Computed values

CsRbCd2Sb2 (P4mm) by DFT (PBEsol) → density of states within about 0.4 eV of the Fermi level 0.111 states/eV per atom
C₃FeLa₃ (Cmcm) by DFT (PBEsol) → lattice constant a 8.639 Å, lattice constant b 10.59 Å, lattice constant c 5.435 Å, density 6.796 g/cm³, mean distance to the nearest neighbour 2.111 Å, shortest distance between two atoms 1.771 Å
Co₄NbZr (F4̄3m), neutral Zr on the Co site, supercell size: 24 atoms by TM → density of states within about 0.4 eV of the Fermi level 1.362 states/eV per atom, spin polarisation near the Fermi level -12.79 %, net spin moment of the cell 5.45 μB, largest spin moment on one atom 0.716 μB
O₃SrTc, (110)-oriented film, film thickness ~10 Å, plane indexed on the ordered lattice by DFT-LDA → theoretical band gap 0.49 eV
Co₅LaP₃ (Cmcm), As-for-P substitution (6-fold site), 1 of 12 replaced by PBEsol+U → density of states within about 0.4 eV of the Fermi level 0.604 states/eV per atom
Ti6Ru5Ir (Immm), (001) surface, 6.5 Å film by optB88-vdW → theoretical band gap 0.00 eV
Y2PtAg (P4/mmm), neutral Ag-on-Y antisite, 32-atom cell, from the pure elements by HSE06 hybrid DFT (remark: doubtful: it includes the strain energy of another functional's geometry) → defect formation energy 0.82 eV
ordered GeS₀.₂₅Se₀.₇₅ (P2₁), I-for-Se substitution (site 1 of 3), 1 of 12 replaced by DFT-LDA (remark: doubtful: it includes the strain energy of another functional's geometry) → substitution energy 0.38 eV
CMo₃P (Cmcm) by PET-OMat-S (machine-learned potential) → energy of formation -0.29 eV/atom
Zr3Ni4Si3Ge (Imm2) by SG4 → volume 14.1 Å³/atom
Br₆CsNa₂Y (R3), neutral Br on the Na site (site 2 of 2), supercell size: 30 atoms by DFT-LDA → theoretical gap between filled and empty levels 1.657 eV
Ca4Au5In (P4/mmm), (110) surface, 7.6 Å film by r2SCAN+SOC (remark: doubtful: it includes the strain energy of another functional's geometry) → surface energy 0.65 J/m2
CeGe₂Ni₂ (I4/mmm) by SCAN+rVV10 → density of states within about 0.4 eV of the Fermi level 1.222 states/eV per atom, spin polarisation near the Fermi level 40.00 %, largest spin moment on one atom 0.623 μB
Ag₂PdSc₃ (P4/mmm), neutral Pd on the Sc site (14-fold site), 24-site supercell, all Δμ = 0 relative to the elemental phases by HSE06 hybrid DFT (remark: doubtful: it includes the strain energy of another functional's geometry) → defect formation energy 0.01 eV
Cr₄Ga (110) (I4/m), thickness t = 9.0 Å by DFT (PBEsol) → density of states within about 0.2 eV of the Fermi level 0.718 states/eV per atom
ordered Hg₀.₂Zn₀.₈S₀.₆Te₀.₄ (010) (Cm), thickness t = 4.1 Å by HISS (remark: doubtful: it includes the strain energy of another functional's geometry) → surface energy 0.22 J/m2
BiGe₂O₁₀Sb₃ (P1) by r2SCAN meta-GGA → hole mass (harmonic mean over directions) 2.481 m_e, energy of mixing from Bi2GeO5 and Sb2GeO5 in the Cmc21 structure -4.924 meV/atom
BaGdO₃ (R3̄c) by DFT (PBEsol) → lattice constant a 6.154 Å, lattice constant c 14.80 Å, density 7.034 g/cm³, mean distance to the nearest neighbour 2.295 Å, shortest distance between two atoms 2.199 Å
MoO₆Y₃ (R3̄), W-for-Mo substitution (site 2 of 2), 1 of 4 replaced by DFT (PBEsol) → largest spin moment on one atom 1.850 μB
NiO₈Re₂ (P3̄m1), 2D sheet, 2 ML by HISS → net moment 0.18 μB/atom
PSU (100) (P4/nmm), thickness t = 9.3 Å by PBEsol+SOC (remark: doubtful) → net moment 0.51 μB/atom
zinc-blende GaN (F-43m) by HLE17 → median energy of the optical transitions 8.150 eV
NaRhS₂ (112̄0) (P3̄m1), thickness t = 9.0 Å by HSE12s (remark: doubtful: it includes the strain energy of another functional's geometry) → surface energy 1.13 J/m2
Ba2MgCu2 (P4/mbm), neutral Ba vacancy, 40-atom cell, from the pure elements by HSE06 hybrid DFT (remark: doubtful: it includes the strain energy of another functional's geometry) → defect formation energy 1.69 eV
Cd₂Se₃Zn (101̄0) (P31m), thickness t = 12.6 Å by r2SCAN meta-GGA → mean distance to the nearest neighbour 2.502 Å, distance between the film's outermost nuclei 11.11 Å, shortest distance between two atoms 2.375 Å
BCrMgY₂ (P4/mmm) by DFT (PBEsol) → density of states within about 0.4 eV of the Fermi level 0.858 states/eV per atom, spin polarisation near the Fermi level -20.01 %, shear modulus (Hill average) 42.35 GPa, Young's modulus (Hill average) 105.7 GPa, elastic constant C11 163.5 GPa, elastic constant C12 5.40 GPa
CdSe₄Sn₃ (P4/mmm) by r2SCAN+SOC → density of states within about 0.2 eV of the Fermi level 0.077 states/eV per atom
Mo₄Nb₂W₃ (112̄0) (P3̄m1), thickness t = 6.7 Å by HSE06 hybrid DFT (remark: doubtful: it includes the strain energy of another functional's geometry) → surface energy 3.44 J/m2
ordered AuBr₀.₅I₀.₅ (P4₂cm), 2D sheet, 4 ML by optB88-vdW (remark: doubtful) → electron affinity 3.39 eV
Au₂BiInSn (C2/m) by MACE-MPA-0 (machine-learned potential) → energy of formation -0.14 eV/atom
Fe₄HfPd (F4̄3m), neutral Hf on the Fe site, supercell size: 24 atoms by DFT (PBEsol) → density of states within about 0.4 eV of the Fermi level 1.021 states/eV per atom, spin polarisation near the Fermi level -21.42 %, net spin moment of the cell 26.87 μB, largest spin moment on one atom 1.952 μB
CsInBr2 (C2/c), (001) surface, 16.7 Å film by DFT (PBEsol) → surface energy 0.07 J/m2